{"compound": "KCrS2O8", "space_group": "P-3", "expt.": "KCrS2O8 (trigonal): formation enthalpy = -2352 kJ/mol, or -2.031 eV/atom", "method": "OFR2", "formation energy from the elements [eV/atom]": -1.68}
{"compound": "FePdSb", "space_group": "P4/nmm", "method": "HSE06 hybrid DFT", "remark": "doubtful: it includes the strain energy of another functional's geometry", "formation energy from the elements [eV/atom]": -0.33}
{"compound": "KNiRhCl6", "space_group": "P-31c", "method": "DFT-LDA", "remark": "doubtful: it includes the strain energy of another functional's geometry", "formation energy from the elements [eV/atom]": -1.10}
{"compound": "SnTe2", "space_group": "I4/mcm", "method": "DFT-LDA", "formation energy from the elements [eV/atom]": -0.11}
{"compound": "YAu5Al2", "space_group": "I4/mmm", "method": "PET-OMat-S (machine-learned potential)", "formation energy from the elements [eV/atom]": -0.51}
{"compound": "Ni4Al", "space_group": "I4/m", "method": "HSE06 hybrid DFT", "remark": "doubtful: it includes the strain energy of another functional's geometry", "formation energy from the elements [eV/atom]": -0.23}
{"compound": "Ir2Pd2SbAs", "space_group": "P4mm", "method": "vdW-DF-cx", "remark": "doubtful: it includes the strain energy of another functional's geometry", "formation energy from the elements [eV/atom]": -0.10}
{"compound": "SrMg4Ag5", "space_group": "P4/mmm", "method": "HSE06 hybrid DFT", "formation energy from the elements [eV/atom]": -0.18}
{"compound": "HgPbSe2", "space_group": "P-4m2", "method": "PET-OMat-S (machine-learned potential)", "formation energy from the elements [eV/atom]": -0.28}
{"compound": "Cu3AgCd2Si2Se4Te4", "space_group": "C2", "method": "DFT-LDA", "remark": "doubtful: it includes the strain energy of another functional's geometry", "formation energy from the elements [eV/atom]": -0.12}
{"compound": "ScAgV2O7", "space_group": "C2", "method": "HSE06 hybrid DFT", "formation energy from the elements [eV/atom]": -2.50}
{"compound": "Ru2RhAl", "space_group": "P4/mmm", "method": "HSE06 hybrid DFT", "remark": "doubtful: it includes the strain energy of another functional's geometry", "formation energy from the elements [eV/atom]": -0.22}
{"compound": "NaLiZrF6", "space_group": "P312", "method": "DFT (PBEsol)", "formation energy from the elements [eV/atom]": -3.40}
{"compound": "Be2Ge2P3Sb", "space_group": "C2", "method": "PET-MAD-S 1.6 (machine-learned potential)", "formation energy from the elements [eV/atom]": -0.20}
{"compound": "Hf3Zr3Ge2Si", "space_group": "P-62m", "method": "PET-OMat-S (machine-learned potential)", "formation energy from the elements [eV/atom]": -0.63}
{"compound": "ordered Zr0.5Ti1.5B", "space_group": "P1", "system": "ordered P1 structure with 46% unlike-atom pairs", "method": "r2SCAN meta-GGA", "formation energy from the elements [eV/atom]": -0.51}
{"compound": "Sn4Zn4Te3Se5", "space_group": "Cmm2", "method": "rev-vdW-DF2", "formation energy from the elements [eV/atom]": -0.36}
{"compound": "TiMoPt4", "space_group": "Pmmm", "method": "MACE-MPA-0 (machine-learned potential)", "formation energy from the elements [eV/atom]": -0.62}
{"compound": "Fe7Ge", "space_group": "I4/mmm", "method": "HSE06 hybrid DFT", "remark": "doubtful: it includes the strain energy of another functional's geometry", "formation energy from the elements [eV/atom]": -0.02}
{"compound": "MgInGaTe4", "space_group": "I-4", "method": "MACE-MPA-0 (machine-learned potential)", "formation energy from the elements [eV/atom]": -0.52}
{"compound": "Ti4CoAl3", "space_group": "Cm", "method": "r2SCAN meta-GGA", "formation energy from the elements [eV/atom]": -0.24}
{"compound": "Pt2Zn", "space_group": "Fd-3m", "method": "DFT-LDA", "formation energy from the elements [eV/atom]": 0.10}
{"compound": "CuZnHgBSe4", "space_group": "I-4", "method": "r2SCAN meta-GGA", "formation energy from the elements [eV/atom]": -0.36}
{"compound": "InGa3Al4As8", "space_group": "C2", "method": "r2SCAN meta-GGA", "formation energy from the elements [eV/atom]": -0.52}
{"compound": "Ti3Ni2Ga3", "space_group": "P-62m", "method": "MS1", "remark": "doubtful: it includes the strain energy of another functional's geometry", "formation energy from the elements [eV/atom]": -0.55}
{"compound": "Ba2PdAg3Ga4", "space_group": "P-4m2", "method": "DFT (PBEsol)", "formation energy from the elements [eV/atom]": -0.39}
{"compound": "AuAlS2", "space_group": "I-42d", "method": "r2SCAN meta-GGA", "formation energy from the elements [eV/atom]": -0.73}
{"compound": "SrRhH6", "space_group": "R-3m", "method": "DFT (PBEsol)", "formation energy from the elements [eV/atom]": -0.11}
{"compound": "molybdenum hemicarbide", "space_group": "I4/mcm", "expt.": "Mo2C (β, hexagonal, P63/mmc): formation enthalpy = -46 kJ/mol (298 K)", "method": "RPA@r2SCAN", "formation energy from the elements [eV/atom]": 0.19}
{"compound": "Hf3V4N7", "space_group": "C2/m", "method": "DFT-LDA", "remark": "doubtful: it includes the strain energy of another functional's geometry", "formation energy from the elements [eV/atom]": -1.93}
{"compound": "SrTa2Nb2O11", "space_group": "Cm", "method": "r2SCAN meta-GGA", "formation energy from the elements [eV/atom]": -3.08}
{"compound": "TaSn3Se8", "space_group": "P-3m1", "method": "r2SCAN+D3(BJ)", "formation energy from the elements [eV/atom]": -0.52}